Computed values

hydrogen-passivated silicon (001) 2×1 surface having SB steps with rebonded edge atoms, reaction H* + H* → H2(g) (recombinative desorption) at the two atoms of the upper terrace's last dimer (Si-H and Si-H), surface supercell of 4.73 nm²; HSE06-D3(BJ)//r2SCAN+rVV10 with a CCSD(T) cluster correction (remark: r2SCAN+rVV10 missed its lab check on barriers; a bare dimer is flat rather than buckled in some state); activation energy barrier (Ea): 2.81 eV; energy barrier of the reverse surface reaction, from adsorbed products: 0.81 eV
dried amorphous SiO2, with strained, exposed Si and 1.4 free OH per nm², reaction SiCl4 → SiCl3* + Cl* (opening one of the surface's Si-O bonds), 1.45 nm² cell; rev-vdW-DF2//r2SCAN+rVV10 (remark: r2SCAN+rVV10 missed its lab check on barriers; one patch of a glass that a learned potential made; the slab has a lower form); activation barrier relative to the adsorbed state: 0.64 eV; apparent barrier (transition state vs. separated reactants): 0.16 eV
clean Cu(111) surface, reaction EtOH → OEt* + H* (by O-H scission; EtOH = ethanol), supercell area of 0.88 nm²; RPBE//r2SCAN+rVV10 (remark: r2SCAN+rVV10 missed its lab check on barriers); activation barrier relative to the adsorbed state: 1.33 eV; apparent barrier (transition state vs. separated reactants): 1.54 eV
a-Si3N4 with an areal density of 4.3 per nm² for NH2 and 4.3 per nm² for NH, reaction N-H* + AlHMe2 → N-AlMe2* + H2 (AlHMe2 = hydridodimethylaluminium), supercell area of 1.16 nm²; optB88-vdW//r2SCAN+rVV10 (remark: r2SCAN+rVV10 missed its lab check on barriers; a higher saddle may lie on the way; its edge-sharing tetrahedra may be unusually reactive; one patch of a glass that a learned potential made; the slab has a lower form); activation barrier relative to the adsorbed state: 0.72 eV; apparent barrier (transition state vs. separated reactants): -1.12 eV
amorphous Ta2O5 with 4.7×10¹⁴ OH/cm², reaction O-H* + AlMe2(OiPr) → O-AlMe(OiPr)* + CH4 (first ligand exchange), surface supercell of 1.27 nm²; HSE06-D3(BJ)//r2SCAN+rVV10 (remark: r2SCAN+rVV10 missed its lab check on barriers; one patch of a glass that a learned potential made; the saddle covers only part of the step); Ea from the adsorbed state: 0.69 eV; apparent activation energy (TS relative to the separated reactants): -1.88 eV; energy barrier of the reverse surface reaction, from adsorbed products: 1.88 eV
α-AlF3 (01-12) surface with one additional AlF3 unit on it, ligand transfer F* + SiCl2(CH3)2 → Cl* + SiFCl(CH3)2, which hands Cl to the added Al atom (originally bonded to 5 F), cell area 1.92 nm²; ωB97M-V//r2SCAN+rVV10 (remark: r2SCAN+rVV10 missed its lab check on barriers; the barrier may be largely the molecule's release from another site); Ea from the adsorbed state: 1.65 eV; energy of the transition state relative to the isolated reactants: 0.70 eV; transition-state energy relative to the adsorbed products: 2.25 eV; overall barrier including desorption (largest rise from any state to a later one): 1.65 eV
Ru(0001) clean surface, reaction RuCp2 → Ru(C5H5)* + C5H5* (dissociative adsorption), surface supercell of 1.01 nm²; rev-vdW-DF2//r2SCAN+rVV10 (remark: r2SCAN+rVV10 missed its lab check on barriers; a higher saddle may lie on the way; crowded by its periodic images; the saddle covers only a later part of the step; the saddle may be that of another motion); activation energy from the start of the reaction path: 0.09 eV; apparent activation energy (TS relative to the separated reactants): -2.29 eV; energy barrier of the reverse step: 0.69 eV
bare α-Al2O3 surface with (0001) orientation, reaction HfCl4 → HfCl3* + Cl* (dissociative adsorption), surface supercell of 1.37 nm²; r2SCAN+rVV10 (remark: this method missed its lab check on barriers); Ea from the adsorbed state: 0.34 eV; apparent activation energy (TS relative to the separated reactants): -4.03 eV; energy barrier of the reverse step: 0.10 eV